First-principles data

initially bare β-Si3N4(10-10), then modified (added HF: 0.8 per nm²), recoil ejection of NH from the surface, kick along the outward normal to the group NH as a whole, which has 2 N-Si bonds to the surface and whose N lies 2.06 Å below the highest atom, 1.32 nm² cell at 0 K
functional: DFT (r2SCAN)
⟨d(N-Si)⟩ to the surface before the kick: 1.70 Å
N-H bond length within the group before the kick: 1.02 Å
summed Bader atomic charges of the moiety before the momentum kick: -1.51 e
q(N) of the kicked atom (Bader partitioning, before recoil): -2.00 e
average Bader charge on the bonded Si neighbours prior to recoil: 3.08 e